Formula	Symmetry	Functional	Result
NiRhPt₂	P4/mmm, no. 123	r²SCAN	net spin moment 0.47 μB per atom
Ca₅Zn₄In	P4/mmm, no. 123	r²SCAN	mean atomic volume 25.2 Å³/atom
Rb₂Gd₄Cu₄S₉	C2/m, no. 12	r²SCAN	second-order elastic constant C44 30.2 GPa; second-order elastic constant C55 31.7 GPa; second-order elastic constant C66 39.2 GPa; second-order elastic constant C15 5.2 GPa; second-order elastic constant C25 1.8 GPa; second-order elastic constant C35 -4.7 GPa
YIr₂Ga₂	I4/mmm, no. 139	r²SCAN	mean atoms-in-molecules (AIM) charge on Y 1.85 e; mean atoms-in-molecules (AIM) charge on Ir -1.12 e; mean atoms-in-molecules (AIM) charge on Ga 0.19 e